Computed values

formula; case; theory; remark; result
amorphous InGaZnO4 (cooled at 270 K/ps); "O atom (bonded to 1 In, 2 Ga and 1 Zn; 3.88 Å from the defect) at an O vacancy (charge 0; the missing O was bonded to 2 In and 1 Ga; nearest metals In at 1.7 Å, In at 1.8 Å, Ga at 2.4 Å, Ga at 3.5 Å and In at 3.7 Å)"; LAK on r²SCAN geometries; "such values missed their lab check; a learned potential made the glass; includes a lasting rearrangement of the glass"; ¹⁷O quadrupolar coupling constant C_Q -2.70 MHz
amorphous multicomponent oxide with In, Ga and Zn cations in a mole ratio of 2:2:1; "O atom (bonded to 2 In and 1 Ga; 3.93 Å from the defect) at interstitial H (charge +1; as a hydroxyl; nearest metals Ga at 2.3 Å, Ga at 2.4 Å, Ga at 2.6 Å, Zn at 2.7 Å and In at 2.7 Å)"; HSE06 on r²SCAN geometries; "such values missed their lab check; a learned potential made the glass"; ¹⁷O quadrupolar coupling constant C_Q 5.84 MHz
amorphous multicomponent oxide with In, Ga and Zn cations in a mole ratio of 3:1:1; "O atom (bonded to 1 In, 1 Ga and 1 Zn; 2.86 Å from the defect) at an O vacancy holding one H (charge -1; as H on metal; the missing O was bonded to 3 In; nearest metals In at 1.8 Å, In at 2.0 Å, In at 2.5 Å, Zn at 2.6 Å and In at 3.6 Å)"; LAK on r²SCAN geometries; "such values missed their lab check; a learned potential made the glass; metals trap two of the electrons, and in HSE06 such forms are almost never as stable as charge +1"; ¹⁷O quadrupolar coupling constant C_Q 4.53 MHz
amorphous multicomponent oxide with In, Ga and Zn cations in a mole ratio of 4:1:1; "O atom (bonded to 4 In; 2.92 Å from the defect) at interstitial H (charge -1; as a hydroxyl; nearest metals In at 2.4 Å, Zn at 2.5 Å, In at 2.5 Å, In at 2.8 Å and In at 2.9 Å)"; LAK on r²SCAN geometries; "such values missed their lab check; a learned potential made the glass; metals trap two of the electrons, and in HSE06 such forms are almost never as stable as charge +1; includes a lasting rearrangement of the glass"; ¹⁷O quadrupolar coupling constant C_Q -2.24 MHz
amorphous multicomponent oxide with In, Ga and Zn cations in a mole ratio of 2:1:1; O atom (bonded to 2 Ga and 2 Zn at 1.89 to 2.05 Å), defect-free quenched configuration #4; r²SCAN with semicore states; "such values missed their lab check; a learned potential made the glass; the sign means little, as η is near 1"; ¹⁷O quadrupolar coupling constant C_Q -2.77 MHz
amorphous multicomponent oxide with In, Ga and Zn cations in a mole ratio of 3:1:2; "O atom (neighbours Zn at 2.04 Å (which has 4 O), In at 2.07 Å (6 O), In at 2.24 Å (5 O), In at 2.29 Å (5 O); 2.71 Å from the defect) at an O vacancy (charge 0; the missing O was bonded to 3 In; nearest metals In at 1.3 Å, In at 1.9 Å, In at 2.6 Å, In at 3.6 Å and Zn at 3.8 Å)"; HSE06 on r²SCAN geometries; "such values missed their lab check; a learned potential made the glass"; "¹⁷O quadrupolar coupling constant C_Q -2.69 MHz; quadrupolar asymmetry parameter η_Q 0.54"
amorphous In-Zn-O with In:Zn = 1:1; O atom (bonded to 4 In at 2.16 to 2.35 Å), defect-free quenched configuration #4; HSE06 on r²SCAN geometries; "such values missed their lab check; a learned potential made the glass"; ¹⁷O quadrupolar coupling constant C_Q 1.87 MHz
amorphous multicomponent oxide with In, Ga and Zn cations in a mole ratio of 5:1:3; O atom (bonded to 2 In and 1 Ga at 1.83 to 2.38 Å), defect-free quenched configuration #2; LAK on r²SCAN geometries; "such values missed their lab check; a learned potential made the glass"; ¹⁷O quadrupolar coupling constant C_Q 4.25 MHz
In₂O₃ (amorphous); "O atom (bonded to 4 In; 3.14 Å from the defect) at an O vacancy holding one H (charge +1; as H on metal; the missing O was bonded to 3 In; nearest metals In at 2.0 Å, In at 2.2 Å, In at 2.5 Å, In at 3.2 Å and In at 3.7 Å)"; DFT-r2SCAN; "such values missed their lab check; a learned potential made the glass"; "¹⁷O quadrupolar coupling constant C_Q -2.10 MHz; quadrupolar asymmetry parameter η_Q 0.27"